At the HSE level, the (100) face of Au4Y in C2/m (10.0 Å film) (remark: doubtful: it includes the strain energy of another functional's geometry) shows a surface energy of 1.31 J/m².